First-principles data

We ran r2SCAN meta-GGA on the platinum nitride PtN2 (Pa-3, cubic) and found that its calculated VBM–CBM gap is 1.66 eV.

We ran DD-RSH-CAM with spin-orbit coupling on the strontium calcium sulfide Sr3CaS4 (Cmmm, orthorhombic) and found that its calculated VBM–CBM gap is 4.18 eV.